DFT results

DFT-PBE run on cubic PbTaSbO6 in No. 216 finished: electron effective mass m* = 0.34 m_0
SCAN run on tetragonal SnSi2C3 in No. 119 finished: electron effective mass m* = 0.29 m_0
DFT-PBEsol run on HfZrO4 in P21, -3.6% biaxial strain in the (001) plane, other dimensions held finished: electron effective mass m* = 1.15 m_0
LAK run on cubic SnC7 in No. 215 finished: electron effective mass m* = 0.41 m_0
optB88-vdW run on trigonal YScInN3 in No. 156 finished: electron effective mass m* = 0.47 m_0
DFT-PBEsol run on tetragonal ZrOS, (001) in-plane biaxial strain of -0.75% finished: electron effective mass m* = 0.42 m_0
PBE+D3(BJ) run on monoclinic B2Al2N3P in No. 6 (remark: doubtful) finished: electron effective mass m* = 0.47 m_0
DFT-r2SCAN run on orthorhombic InAl3P2As2 in No. 25, under uniaxial strain of +0.8% in the [100] direction finished: electron effective mass m* = 0.30 m_0